We ran r2SCAN + transition-state theory with r2SCAN vibrations on the Cu surface vacancy at the fcc Cu (331) surface (ideal truncation of the bulk crystal) (remark: this method missed its lab check on pure metals' adatoms) and found that its log10 of the [-110]-direction defect diffusion coefficient in cm²/s at 300 °C is -7.8, its log10 of the mass-transfer surface diffusivity δ<sub>s</sub>·D<sub>s</sub> in cm^3/s along [-110] at 100 °C is -22.7, its log10 of the mass-transfer surface diffusivity δ<sub>s</sub>·D<sub>s</sub> in cm^3/s along [-110] at 300 °C is -18.4 and its log10 of the mass-transfer surface diffusivity δ<sub>s</sub>·D<sub>s</sub> in cm^3/s along [-110] at 400 °C is -17.2.
When an oxygen divacancy in β-Ga<sub>2</sub>O<sub>3</sub> in C2/m, monoclinic (3-fold Ga-coordinated O site (mean distance 1.87 Å) and 3-fold Ga-coordinated O site (mean distance 1.87 Å), total magnetic moment 1 μB for q = +1 and 0 μB for q = 0, metastable configuration for q = +1) is calculated with r²SCAN (remark: one charge is never the lowest (negative U); such barriers missed their lab check, and real ones can be far lower), the classical barrier for electron capture at charge state +1 (configuration-coordinate diagram) is 0.09 eV and the Marcus barrier for conduction-band electron capture by the +1 charge state is 0.16 eV.
When the reaction CF3C2H4SH → C3H4F3S* + H* (by S-H scission, opening one of the surface's Si-O bonds) on methylated a-SiO<sub>2</sub> (SiOCH model) with 2.8 Si-CH<sub>3</sub> and 1.4 OH per nm² (supercell area of 1.45 nm²) is calculated with HSE06-D3(BJ)//r2SCAN+rVV10 (remark: r2SCAN+rVV10 missed its lab check on barriers; one patch of a glass that a learned potential made; the slab may have a lower form), the activation barrier from the adsorbed state is 1.48 eV and the ΔE<sub>TS</sub> (vs. separated reactants) is 0.74 eV.
When MoO2F2 adsorbed on Mo(321) is calculated with detailed balance with unit sticking on rev-vdW-DF2 (remark: this method missed its lab check on binding energies; some starts fell apart, so it may be short-lived), the log10 of the thermal desorption rate constant k<sub>des</sub> in s⁻¹ at 200 °C is -36.3, the log10 of the thermal desorption rate constant k<sub>des</sub> in s⁻¹ at 300 °C is -26.8 and the log10 of the thermal desorption rate constant k<sub>des</sub> in s⁻¹ at 400 °C is -20.1.